Calculated properties

MACE-MPA-0 (machine-learned potential) predicts that YScIn2N4 (R3m) has an energy of formation of -0.75 eV/atom.
DFT (PBEsol) gives rhombohedral MnV3Zn2O8 (No. 166) (+0.75% biaxial strain in the (0001) plane) a density of states within about 0.4 eV of the Fermi level of 0.615 states/eV per atom, a spin polarisation near the Fermi level of 70.46 %, a largest spin moment on one atom of 3.800 μB, an energy relative to the unstrained cell of 0.958 meV/atom and a mean in-plane stress, positive in tension of 1.926 GPa.
DFT (PBEsol) predicts that cubic ZnTe (No. 216) (+1.12% shear strain between [110] and [001]) has a mean electron mass of 0.08 m_e. As measured, unstrained ZnTe (F-43m) has an electron mass of 0.124 m_e.
r²SCAN-L predicts that tetragonal Ni3Co (No. 139) has a net moment of 0.93 μB/atom. Experiment gives Co0.25Ni0.75 (alloy, Fm-3m) a saturation moment per atom of 0.89 μB.
DFT (r2SCAN) predicts that tetragonal ordered AmOBr0.5Cl0.5 (No. 99) (+2% biaxial strain in the (100) plane) (remark: doubtful) has a density of states within about 0.2 eV of the Fermi level of 0.657 states/eV per atom and a spin polarisation near the Fermi level of 100 %.
PBEsol+SOC gives NpNi2Ge2 (P4/mmm) (+1.5% uniaxial strain along [001], other dimensions held) (remark: doubtful: the result may owe much to the strain of another method's geometry) a density of states within about 0.4 eV of the Fermi level of 1.607 states/eV per atom.
N12 gives trigonal Pd3Hf2Si4 (No. 164) a density of states within about 0.2 eV of the Fermi level of 0.457 states/eV per atom.
r²SCAN+D3(BJ) predicts that C6Cl4S4 (P21/c) (-1.2% uniaxial strain along [001]) has a mean electron mass of 1.47 m_e.